Simulation summary

dissociative attachment process e + PH(CF3) → H + P(CF3)⁻ in the gas phase by ωB97M-V//ωB97X-D3(BJ) (remark: not checked against measurements) => thermochemical threshold at 0 K 1.44 eV
InP (F-43m), in tension along [111], other stresses relaxed by DFT-r2SCAN => length of the most stretched In–P bond at 0% tensile strain 2.558 Å, length of the most stretched In–P bond at 1% tensile strain 2.570 Å, length of the most stretched In–P bond at 2.5% tensile strain 2.590 Å, length of the most stretched In–P bond at 5% tensile strain 2.627 Å, length of the most stretched In–P bond at 7.5% tensile strain 2.675 Å, length of the most stretched In–P bond at 10% tensile strain 2.730 Å
rutile SnO2, substitutional vanadium impurity at the Sn site by DD-RSH-CAM => shortest V–O bond length, q = +1 1.86 Å, V off-site displacement, q = +1 0.01 Å, shortest V–O bond length, q = 0 1.95 Å, V off-site displacement, q = 0 0.00 Å, shortest V–O bond length, q = -1 2.04 Å, V off-site displacement, q = -1 0.00 Å
the gas-phase dissociative ionization e⁻ + CF3COF → CF2CFO + F⁺ + 2 e⁻, parent molecule: trifluoroacetyl fluoride by CCSD(T)//ωB97X-D3(BJ) => thermochemical threshold at 0 K 22.36 eV
amorphous mixed oxide of indium, gallium and zinc in the atomic proportions 2:1:2, Zn atom (bonded to 5 O; 3.73 Å from the defect) at an O vacancy holding one H (charge +1; as H on metal; the missing O was bonded to 2 In, 1 Ga and 1 Zn; nearest metals Zn at 1.9 Å, In at 2.2 Å, Ga at 2.4 Å, In at 2.6 Å and Zn at 3.1 Å) by DFT-r2SCAN (remark: such values missed their lab check; a learned potential made the glass) => ⁶⁷Zn quadrupolar coupling constant C_Q 13.3 MHz, asymmetry parameter η of the electric field gradient tensor 0.53
Ba-alloyed SrTiO3 perovskite with 4 Ba on the Sr sublattice per 8 formula units, one quasi-random cell, (001) film clamped to the lattice of SrMoO3, space group Cc, pseudocubic axes a ≤ b by r2SCAN+rVV10 (remark: not checked against measurements; for one orientation of the dopants; the cell is polar, so this may be a frozen ferroelectric's response; omits the quantum motion that keeps real SrTiO3 non-polar; includes local shifts around the defects) => ionic polarization calculated from formal charges 18.5 μC/cm²
oxygen vacancy (V_O) in amorphous indium gallium zinc oxide with In:Ga:Zn = 1:3:2, independent structural model 6 with 168 atoms by r2SCAN + transition-state theory (remark: a learned potential made the glass; not checked against measurements) => common logarithm of the defect's diffusion coefficient in cm² s⁻¹, charge state +2, 100 °C -26.2, common logarithm of the defect's diffusion coefficient in cm² s⁻¹, charge state +2, 200 °C -21.3, common logarithm of the defect's diffusion coefficient in cm² s⁻¹, charge state +2, 300 °C -18.1, common logarithm of the defect's diffusion coefficient in cm² s⁻¹, charge state +2, 400 °C -15.8
amorphous In-Ga-O with In:Ga = 1:1, O atom (bonded to 3 In and 1 Ga; 3.21 Å from the defect) at interstitial H (charge -1; as a hydroxyl; nearest metals Ga at 2.5 Å, In at 2.7 Å, Ga at 2.8 Å, In at 3.1 Å and Ga at 3.3 Å) by DFT-r2SCAN (remark: such values missed their lab check; a learned potential made the glass; it may ionize in a larger cell; metals trap two of the electrons, and in HSE06 such forms are almost never as stable as charge +1; includes a lasting rearrangement of the glass; the sign means little, as η is near 1) => NQCC C_Q for ¹⁷O 1.94 MHz, asymmetry parameter η of the electric field gradient tensor 0.94